DFT results

Task: estimate the RPBE at r2SCAN's lattice result for the C-Mg pair (C_Si–Mg_Si) in β-Si3N4 (q = 0, point group C1) (remark: further local modes may be missing).
Answer: bond length C-N (the shortest at the defect) 1.320 Å